Calculated properties

With HSE06, we obtain for a zinc monovacancy paired with a substitutional tungsten impurity at the indium site (VZn–WIn) in GaInO4Zn in P2/m (Ga and Zn ordered in rows, charge +2, spin 1/2, on the In site with 6 O at a mean 2.19 Å, about C1 symmetry, nucleus: Ga with 5 O at 1.87 to 2.18 Å, 1.87 Å from the atom with the most spin) (remark: not fully relaxed; the isotropic part lacks core polarization) an isotropic ⁶⁹Ga hyperfine coupling a of -102 MHz and an axial ⁶⁹Ga hyperfine coupling b (A∥ = a + 2b) of -0.72 MHz.